MgBa₃Si₂O₈ [C2/c] by r2SCAN -> computed band gap 5.6 eV
(20-21) Sn₂Mo surface [P6₂22] by r2SCAN -> specific surface energy 1.1 J/m2
Rh₄Zr₃Si₄ [Immm] by r2SCAN -> ρ 7.71 g/cm3, formation energy with respect to competing phases 14 meV/atom, E_coh 6.32 eV per atom, N(E_F) 0.51 per eV per atom
(01-2) V₉NiO₁₅ surface [P-1] by r²SCAN+rVV10 -> specific surface energy 1.6 J/m2